Calculated properties

| crystal | case | method | remark | result |
|---|---|---|---|---|
| Cl loss from SiCl$_{3}$I* to give SiCl$_{2}$I* and Cl* on the Si-terminated (210) facet of HfSi (axis convention b < c < a) | - | RPBE//rev-vdW-DF2 | it probably has a faster way to split; no saddle was found on the path; the top lies below the separated reactants or products | apparent activation energy along the proposed path, relative to the reactant in the gas phase -0.79 eV |
| Al(CH3)Cl2* → AlCl2* + CH3* on Co(0001) | - | rev-vdW-DF2 | this method missed its lab check; no saddle, as the path falls straight to the products; a reactant or product has no intact minimum | apparent activation energy along the proposed path, relative to the reactant in the gas phase -1.42 eV |
| bond cleavage in SiH$_{2}$Cl$_{2}$* giving SiH$_{2}$Cl* + Cl* on Si-terminated C54-TiSi$_{2}$(111) after preadsorption of 17.6 Ti atoms nm⁻² | 1.36 nm² cell | rev-vdW-DF2 | this method missed its lab check on clean surfaces' barriers; the program warned about an electronic state; no saddle, as the path falls straight to the products; a reactant or product has no intact minimum; further bonds break past the saddle | apparent activation energy along the proposed path, relative to the reactant in the gas phase -0.57 eV |
| surface reaction SiH$_{3}$Cl* → SiH$_{3}$* + Cl* on the Si-terminated IrSi(011) surface (axes b < a < c) | - | RPBE//rev-vdW-DF2 | no saddle, as the path falls straight to the products; further bonds break past the saddle | apparent activation energy along the proposed path, relative to the reactant in the gas phase 0.26 eV |
| cleavage of a bond to H in SiH$_{3}$N(C(CH$_{3}$)(NCH$_{3}$))(CH$_{3}$)* forming SiH$_{2}$N(C(CH$_{3}$)(NCH$_{3}$))(CH$_{3}$)* and H* on ruthenium (10$\bar{1}$1) | - | RPBE//rev-vdW-DF2 | it probably has a faster way to split; no saddle, as the path falls straight to the products; a reactant or product has no intact minimum | apparent activation energy along the proposed path, relative to the reactant in the gas phase -1.67 eV |
| reaction Al(CH3CH(CH2)CH3)2(CH2CHCH2)* → Al(CH3CH(CH2)CH3)(CH2CHCH2)* + CH3CH(CH2)CH3* on Al/Rh-terminated RhAl(110) | - | r2SCAN+rVV10//rev-vdW-DF2 | the same calculation in rev-vdW-DF2 missed its lab check; no saddle was found on the path | apparent activation energy along the proposed path, relative to the reactant in the gas phase -2.71 eV |
| reaction Ni(iPr-amd)2* → Ni(iPr-amd)* + iPr-amd* on Al/Ni-terminated NiAl(110) precovered with 0.6 iPr-amd per nm² | 1.64 nm² cell, iPr-amd: N,N'-diisopropylacetamidinate | rev-vdW-DF2 | this method missed its lab check on clean surfaces' barriers; the barrier may be far too high, as the top wasn't joined to the reactant; any barrier to entering the layer is left out; no saddle, as the path falls straight to the products | apparent activation energy along the proposed path, relative to the reactant in the gas phase -0.80 eV |
| reaction AlI$_{3}$(a) → AlI$_{2}$(a) + I(a) on Al-terminated γ-TiAl(110) | - | r2SCAN+rVV10//rev-vdW-DF2 | the same calculation in rev-vdW-DF2 missed its lab check; it probably has a faster way to split; no saddle was found on the path; the slab's lower magnetic state isn't used; a reactant or product has no intact minimum | apparent activation energy along the proposed path, relative to the reactant in the gas phase -2.41 eV |
| reaction Al(CH3)2(Cp)* → Al(CH3)(Cp)* + CH3* on Al-terminated Al3Ti(110) | - | rev-vdW-DF2 | this method missed its lab check; no saddle was found on the path; a reactant or product has no intact minimum | apparent activation energy along the proposed path, relative to the reactant in the gas phase -1.21 eV |
| AlBr$_{3}$(ads) → AlBr$_{2}$(ads) + Br(ads) on the Mo(321) surface | - | rev-vdW-DF2 | this method missed its lab check; no saddle, as the path falls straight to the products; a reactant or product has no intact minimum; further bonds break past the saddle | apparent activation energy along the proposed path, relative to the reactant in the gas phase -3.40 eV |
| dissociation of adsorbed Cl$_{2}$ into 2 Cl adatoms on the Si-terminated CoSi$_{2}$(111) surface | - | rev-vdW-DF2 | this method missed its lab check; no saddle, as the path falls straight to the products; a reactant or product has no intact minimum | apparent activation energy along the proposed path, relative to the reactant in the gas phase -0.44 eV |
| N$_{2}$H$_{4}$(ads) → 2 NH$_{2}$(ads) on Ir(111) with 13.6 preadsorbed F atoms per nm² | 1.03 nm² cell | r2SCAN+rVV10//rev-vdW-DF2 | the same calculation in rev-vdW-DF2 missed its lab check on clean surfaces' barriers; any barrier to entering the layer is left out; no saddle, and the path may rise further | apparent activation energy along the proposed path, relative to the reactant in the gas phase -4.06 eV |
| the reaction RhCl(CO)2* → Rh(CO)2* + Cl* on Rh(111) precovered with 6.0 Cl per nm² | 1.01 nm² cell | r2SCAN+rVV10//rev-vdW-DF2 | the same calculation in rev-vdW-DF2 missed its lab check on clean surfaces' barriers; any barrier to entering the layer is left out; no saddle, and the path may rise further; the slab's lower magnetic state isn't used | apparent activation energy along the proposed path, relative to the reactant in the gas phase -0.22 eV |
| reaction Cu(hfac)2* → Cu(hfac)* + hfac* on Al-terminated θ-CuAl2(001) precovered with 0.5 hfac per nm² | 1.83 nm² cell, hfac: hexafluoroacetylacetonate | r2SCAN+rVV10//rev-vdW-DF2 | the same calculation in rev-vdW-DF2 missed its lab check on clean surfaces' barriers; the surface itself rearranges; no saddle was found on the path | apparent activation energy along the proposed path, relative to the reactant in the gas phase -6.36 eV; difference in the proposed energy profile's maximum, precovered minus clean surface, with the gas phase as energy zero -0.40 eV |
| the reaction Zn(C2H5)Cl* → Zn(C2H5)* + Cl* on W(110) | - | r2SCAN+rVV10//rev-vdW-DF2 | the same calculation in rev-vdW-DF2 missed its lab check; no saddle, as the path falls straight to the products; a reactant or product has no intact minimum | apparent activation energy along the proposed path, relative to the reactant in the gas phase -1.97 eV |
| Cl–H bond scission of HCl* to Cl* + H* over the N/Ti termination of TiN(100) | - | r2SCAN+rVV10//rev-vdW-DF2 | the same calculation in rev-vdW-DF2 missed its lab check; no saddle, as the path falls straight to the products; a reactant or product has no intact minimum | apparent activation energy along the proposed path, relative to the reactant in the gas phase -0.34 eV |